DFT results

MoRuIrO6 (space group P3m1, #156), (0001) plane strained biaxially by -1% / DFT (r2SCAN) / electronic density of states near the Fermi level (within about 0.2 eV) 0.277 states/eV per atom / spin polarization around the Fermi energy 8.32 % / largest local spin magnetic moment μ_spin 1.371 μB / strain energy 3.454 meV/atom / ⟨σ_∥⟩ (tension positive) -5.567 GPa
beta-BaZn2P2 / optB88-vdW / electronic density of states near the Fermi level (within about 0.2 eV) 0.033 states/eV per atom
YAgAl (space group P-62m, #189) / HSE03+SOC / electronic density of states near the Fermi level (within about 0.2 eV) 0.508 states/eV per atom
MgCaAuAg (space group F-43m, #216) / MS0 / electronic density of states near the Fermi level (within about 0.2 eV) 0.424 states/eV per atom / Fermi velocity averaged over the Fermi surface 8.898 10⁵ m/s
RuN2 (space group Pnnm, #58), P = 6 GPa / DFT (PBEsol) / electronic density of states near the Fermi level (within about 0.2 eV) 0.358 states/eV per atom
W2PtPd3 (space group Pmm2, #25) / SCAN+rVV10 / electronic density of states near the Fermi level (within about 0.2 eV) 0.515 states/eV per atom
Au4Si (space group I-42m, #121), uniaxial [110] strain of -1.5% / r2SCAN+D3(BJ) / electronic density of states near the Fermi level (within about 0.2 eV) 0.109 states/eV per atom / strain energy 0.260 meV/atom / σ_uniaxial (tensile > 0) -0.513 GPa
TaW2Mo (space group Immm), at 16 GPa / DFT (r2SCAN) / electronic density of states near the Fermi level (within about 0.2 eV) 0.358 states/eV per atom / Fermi velocity averaged over the Fermi surface 8.418 10⁵ m/s
PdTe2 (space group P-3m1), +2% uniaxial strain along [11-20] / MS1 / electronic density of states near the Fermi level (within about 0.2 eV) 0.465 states/eV per atom / Fermi velocity averaged over the Fermi surface 6.663 10⁵ m/s / strain energy 2.608 meV/atom / σ_uniaxial (tensile > 0) 1.806 GPa
W3Al2 (space group P4/mbm, #127) / optB88-vdW / electronic density of states near the Fermi level (within about 0.2 eV) 0.686 states/eV per atom
Ni4N (space group Pm-3m, #221) / LAK / electronic density of states near the Fermi level (within about 0.2 eV) 1.217 states/eV per atom / spin polarization around the Fermi energy -72.32 % / largest local spin magnetic moment μ_spin 0.953 μB
MnAl (space group Pm-3m, #221), (110) plane strained biaxially by -1.6% / hybrid DFT (HSE06) / electronic density of states near the Fermi level (within about 0.2 eV) 0.313 states/eV per atom / spin polarization around the Fermi energy -53.15 % / largest local spin magnetic moment μ_spin 3.864 μB / ⟨σ_∥⟩ (tension positive) -4.196 GPa; vs measured: unstrained MnAl (τ, P4/mmm): ordered moment 1.94 μB (for Mn)
Ir5CuAl4 (space group P4/mmm, #123), fixed Ni5CuAl4 cell / hybrid DFT (HSE06) / electronic density of states near the Fermi level (within about 0.2 eV) 0.151 states/eV per atom
Hf5Mo (space group Cmmm, #65) / DFT (r2SCAN) / electronic density of states near the Fermi level (within about 0.2 eV) 0.946 states/eV per atom
Ti5Pt3 (space group P4/mmm) / vdW-DF2 / electronic density of states near the Fermi level (within about 0.2 eV) 1.178 states/eV per atom
Ga3AlAs3N (space group R3m) / hybrid DFT (HSE06) / electronic density of states near the Fermi level (within about 0.2 eV) 0.042 states/eV per atom
ζ′-Au5Sn, +1.5% uniaxial deformation along [0001], cell otherwise fixed / DFT (PBEsol) / electronic density of states near the Fermi level (within about 0.2 eV) 0.270 states/eV per atom
SnSe2 (space group R3m, #160) / DFT (LDA) (remark: doubtful: it relaxed to a cell whose proportions differ from the given one's by over 8%) / electronic density of states near the Fermi level (within about 0.2 eV) 0.364 states/eV per atom / Fermi velocity averaged over the Fermi surface 7.163 10⁵ m/s
YV2Ge2 (space group I4/mmm) / DFT (LDA) / electronic density of states near the Fermi level (within about 0.2 eV) 0.387 states/eV per atom
V2Ir3Si (space group P4/mmm, #123) / DFT (r2SCAN) / electronic density of states near the Fermi level (within about 0.2 eV) 0.598 states/eV per atom / isotropically averaged Drude plasma energy 5.173 eV / free-carrier plasma energy in the ab plane 5.513 eV / ω_p ∥ c 4.415 eV / orientation-averaged ρλ product 9.895 10⁻¹⁶ Ω m² / ab-plane ρ × λ 8.309 10⁻¹⁶ Ω m²
TaMoPt4 (space group Pmmm, #47) / r2SCAN+SOC / electronic density of states near the Fermi level (within about 0.2 eV) 0.558 states/eV per atom
BaMoBiO6 (space group P312, #149) / PBEsol+U / electronic density of states near the Fermi level (within about 0.2 eV) 0.359 states/eV per atom
Si2Ge3C (space group Imm2, #44), (001) plane strained biaxially by +0.5% / GFN1-xTB (tight binding) / electronic density of states near the Fermi level (within about 0.2 eV) 0.027 states/eV per atom / strain energy 0.374 meV/atom / ⟨σ_∥⟩ (tension positive) 0.650 GPa
ZrAgAl (space group P-6m2), -0.75% uniaxial strain along [0001] / DFT (LDA) / electronic density of states near the Fermi level (within about 0.2 eV) 0.727 states/eV per atom / Fermi velocity averaged over the Fermi surface 3.478 10⁵ m/s
Sn2Ge3Si3 (space group Cmm2, #35) / DFT (PBEsol) / electronic density of states near the Fermi level (within about 0.2 eV) 0.030 states/eV per atom / Hill shear modulus 42.17 GPa / polycrystalline Young's modulus (Hill) 104.5 GPa / Poisson's ratio from the Hill-averaged bulk and shear moduli 0.240 / Vickers hardness H_V from an empirical formula 6.368 GPa / polycrystalline longitudinal sound velocity 5.175 km/s
Sr2CuO4 (space group I4/mmm, #139) / v2-sregTM / electronic density of states near the Fermi level (within about 0.2 eV) 0.460 states/eV per atom
In2Se (space group P-3m1) / DFT (PBEsol) / electronic density of states near the Fermi level (within about 0.2 eV) 0.311 states/eV per atom / Fermi velocity averaged over the Fermi surface 8.531 10⁵ m/s
WAl5 (space group R32, #155) / PBEsol+SOC / electronic density of states near the Fermi level (within about 0.2 eV) 0.266 states/eV per atom
Sr2TiNbO6 (space group I4/m, #87), uniaxial [110] strain of +2% / DFT (PBEsol) / electronic density of states near the Fermi level (within about 0.2 eV) 0.213 states/eV per atom / strain energy 4.212 meV/atom / σ_uniaxial (tensile > 0) 5.351 GPa
Mg2CdCuS4 (space group R3m, #160) / SG4 / electronic density of states near the Fermi level (within about 0.2 eV) 0.549 states/eV per atom
MgScTiCSn (space group Pmmm, #47), uniaxial [010] strain of +1.5% / r2SCAN+rVV10 / electronic density of states near the Fermi level (within about 0.2 eV) 0.552 states/eV per atom / strain energy 2.159 meV/atom / σ_uniaxial (tensile > 0) 2.638 GPa
Sc2Pd2Zn (space group Immm, #71) / DFT (r2SCAN) / electronic density of states near the Fermi level (within about 0.2 eV) 0.626 states/eV per atom / isotropically averaged Drude plasma energy 4.303 eV / orientation-averaged ρλ product 12.95 10⁻¹⁶ Ω m²